Simulation summary

Formula & Case & Functional & Remark & Result \\
\hline
RuO$_3$* dissociation to RuO$_2$* + O* on N/Ru(0001) with 5.9 N atoms/nm² & surface cell area 1.02 nm² & RPBE//rev-vdW-DF2 & any barrier to entering the layer is left out & E$_{TS}$ relative to the gas-phase reactant -1.94 eV \\
cyclo[CH(SiI$_2$)CHCHCHCH]* → Cp(ads) + SiI$_2$* on the Ni/Si-terminated (111) surface of NiSi & - & harmonic transition-state theory on r2SCAN+rVV10//rev-vdW-DF2 & the same calculation in rev-vdW-DF2 missed its lab check on barriers & log10(k$_1$/s⁻¹), forward step, T = 200 °C 7.2; log10(k$_1$/s⁻¹), forward step, T = 300 °C 8.4; log10(k$_1$/s⁻¹), forward step, T = 400 °C 9.2 \\